## InGaZnO₄ quenched into the amorphous state at 270 K ps⁻¹, random O atom, free of defects
r²SCAN with a full core hole results
remark: such values missed their lab check; a learned potential made the glass
centroid of the O K-edge X-ray absorption spectrum from 528 to 548 eV, broadened by 1 eV, aligned to the experimental peak of ZnO and averaged over the 3 O sites coordinated by 1 In and 2 Zn: 538.52 eV
centroid of the O K-edge X-ray absorption spectrum from 528 to 548 eV, broadened by 1 eV, aligned to the experimental peak of ZnO and averaged over the 3 O sites coordinated by 1 In and 3 Zn: 538.53 eV